Calculated properties

According to DD-PBE0 on HSE06 geometries, a substitutional Fe atom (FeC) in carbon in No. 227 (charge -1, spin 1/2, about C3v symmetry, nucleus: C with 4 C at 1.54 to 1.55 Å, 3.04 Å from the atom with the most spin, mean of 3 alike) has a ¹³C isotropic hyperfine parameter a_iso of 5.01 MHz, a dipolar part of the ¹³C hyperfine interaction, (A∥ − A_iso)/2 of 0.73 MHz and an atomic spin population (Voronoi partitioning) of 0.002 electrons. According to PBEsol on HSE06 geometries, Mo at the Si position (MoSi) in 4H-carborundum (4H polytype, charge 0, spin 1, on the quasi-cubic site of Si, about C3v symmetry, nucleus: C with 4 Si at 1.88 to 1.89 Å, 4.86 Å from the atom with the most spin, mean of 3 alike) has a ¹³C isotropic hyperfine parameter a_iso of 1.76 MHz, a dipolar part of the ¹³C hyperfine interaction, (A∥ − A_iso)/2 of 0.36 MHz and an atomic spin population (Voronoi partitioning) of 0.005 electrons.